DFT results

Within DFT (r2SCAN), Sc4Rh2Au (space group R-3m) is found to have a resistivity times mean free path along worst axis of 19.8 ×10⁻¹⁶ Ω m².
Within DFT (r2SCAN), In3ZnAg6 (space group P21/m, No. 11) is found to have a resistivity times mean free path along worst axis of 13.5 ×10⁻¹⁶ Ω m².